First-principles data

Task: estimate the r2SCAN result for the (B<sub>Ga</sub> + Li<sub>i</sub>) complex in wurtzite GaN (P6<sub>3</sub>mc, #186) (charge +1, Cs symmetry, local vibrational mode: the 8th highest of 9, in a phonon gap) (remark: its lab check passed, but had no case like this).
Answer: isotope shift of the harmonic wavenumber (⁶Li in place of ⁷Li at the defect's Li) 7.3 cm-1, isotope shift of the harmonic wavenumber (¹⁰B in place of ¹¹B at the defect's B) 4.2 cm-1 and isotope shift of the harmonic wavenumber (¹⁵N in place of ¹⁴N at an N 1.79 Å from the defect's B) -2.8 cm-1